Calculated properties

Q: What does PBEsol give for cubic NbPdSn (F-43m, no. 216)?
A: The enthalpy of formation is -0.14 eV atom⁻¹.